Calculated properties

PBEsol predicts that the Vac_V⁰ defect in VFePt2 (space group P4/mmm) (simulation box of 32 atoms) (remark: doubtful) has a N(E) within ~0.4 eV of E_F of 0.765 states/eV per atom, a spin polarisation in the vicinity of the Fermi level of -71.95 %, a total magnetic moment per cell of 11.57 Bohr magnetons and a highest spin magnetic moment among all atomic sites of 2.643 Bohr magnetons.
r2SCAN predicts that Pt substituting for Mg in ilmenite-type MgGeO3 (space group R-3) (1 in 8) has a photon energy at which the absorption coefficient reaches 10 μm⁻¹ of 4.471 eV, a reflectance at 589 nm of 10.36 %, a n(589 nm) of 1.949, an imaginary refractive index (589 nm) of 0.006, a n(193 nm) of 2.028 and an imaginary refractive index (193 nm) of 0.352.
r2SCAN gives Sc2Ir3Zn (space group P-3m1) a N(E) within ~0.2 eV of E_F of 0.305 states/eV per atom.
r2SCAN+D3(BJ) predicts that Rh substituting for Mo in 3R-MoS2 (space group R3m) (1 in 16) has a substitution energy E_sub of 4.2 eV.
HISS+SOC gives the (100) facet of Co2ZrGe2 (space group I4/mmm) (3.8 Å slab) a computed energy band gap of 0.0 eV.
r2SCAN gives a neutral Ge vacancy (site 3 of 5) in Zr4AlGe7 (space group C2) (48-atom cell, from the pure elements) a formation energy of 1.4 eV.
HSE06 predicts that the (11-20) facet of hexagonal perovskite rubidium cobalt trichloride (13.8 Å slab) has a net spin moment of 0.6 Bohr magnetons per atom.
r2SCAN gives the (010) facet of Ge2Bi2Se5 (space group Cm) (8.6 Å slab) an ionization potential (IP) of 4.8 eV.
PBEsol+DMFT gives the Si_Al defect (next to 8 Al and 3 Mn) in Mn5Al8 (space group R3m) (substitution level 1/16) a maximum long-time d-shell magnetic moment in the paramagnetic phase of 0.709 Bohr magnetons and a largest instantaneous d-shell moment m_inst of 2.084 Bohr magnetons.
PBEsol gives the (100) facet of Mn8Co (space group I4/mmm) (11.0 Å slab) (remark: doubtful) an E_vac − E_F of 4.1 eV.
TASK gives MgZnGa4Se6Te2 (space group C2) a m_h* (harmonic average over directions) of 0.459 mₑ.
PBEsol predicts that the (11-20) facet of YPt2Al (space group R-3m) (4.3 Å slab) has a computed energy band gap of 0.0 eV.